Simulation summary

HSE06 on r²SCAN geometries predicts that a Ga atom (bonded to 4 O at 1.82 to 1.88 Å) (the lower in coupling of 2 such) in amorphous InGaZnO4 (cooled at 3 K/ps) (defect-free, quenched sample 8) (remark: such values missed their lab check; a learned potential made the glass) has a quadrupole coupling C_Q of ⁷¹Ga of -16.1 MHz.